First-principles data

* AbC AbC-stacked SnSSe/SnS2 heterobilayer with SnSSe on top, ordered S-Sn-Se from the bottom, bottom-up stacking notation, uppercase anions, strained into a commensurate 1×1 cell: HSE06 on r2SCAN+rVV10 geometries (remark: not checked against measurements) valence band maximum at the Γ point with respect to the top-surface vacuum level -6.448 eV, projected weight of the highest-energy valence band state on layer 1 from the bottom 0.00 %, projected weight of the highest-energy valence band state on layer 2 from the bottom 100 %, conduction band minimum at M relative to the top vacuum level -4.810 eV, CBM weight on layer 1 from the bottom 18 %, CBM weight on layer 2 from the bottom 82 %